We ran PBE+D3(BJ) on ZnSn3O4 in P4mm and found that its frequency of the lowest Γ-point optical mode (negative values denote imaginary frequencies) is 32.49 cm^-1.
When silicon dioxide (SiO2) in C2 (-3% [010] uniaxial strain) is calculated with PBE+D3(BJ), the reciprocal of the direction-averaged inverse hole effective mass is 4.553 mₑ.
We ran PET-OMat-S (machine-learned potential) on ordered In0.5Ga0.5N in R3m ((0001)-plane biaxial strain: +1.5%) and found that its volume per atom is 14.2 Å3/atom.
We ran r2SCAN on LiMn3O2F6 in P21/c and found that its maximum site-projected spin moment is 3.910 Bohr magnetons.
We ran LDA (VWN) on NiAl2 in Fm-3m and found that its N(E) within ~0.2 eV of E_F is 0.429 states/eV per atom and its Fermi velocity averaged over the Fermi surface is 8.983 10⁵ m/s.
When MnHg2S3 in I-4m2 is calculated with PBEsol, the lattice parameter a is 4.030 Å, the lattice parameter c is 17.19 Å, the density is 6.569 g cm⁻³, the mean nearest-neighbor separation is 2.442 Å, the shortest Mn–neighbor distance in the first coordination shell is 2.351 Å and the first-shell Mn bond distance (max.) is 2.351 Å.
When Ca2LaMn3O7 in Pmmm is calculated with r2SCAN, the maximum site-projected spin moment is 4.050 Bohr magnetons.
When Hf2MoN3 in P-3m1 (+1.2% biaxial strain in the (0001) plane) is calculated with PBE, the N(E) within ~0.2 eV of E_F is 0.492 states/eV per atom and the half-trace of the in-plane stress tensor (compression negative) is 3.832 GPa.
We ran PBEsol on ordered PbS0.5Te0.5 in Pmmn and found that its volume per atom is 29.5 Å3/atom.
We ran LDA on Ag3Cu3Sn2 in Pmm2 (ε_biax = +1.5% in the (100) plane, all other strains zero) and found that its theoretical bandgap is 0.00 eV.
When ordered Sn0.5Si0.5C in P3m1 (-3% [0001] uniaxial strain) is calculated with PW91, the average electron effective mass is 0.39 mₑ.
When W2Mo in I4/mmm is calculated with PBEsol, the volume per atom is 15.6 Å3/atom.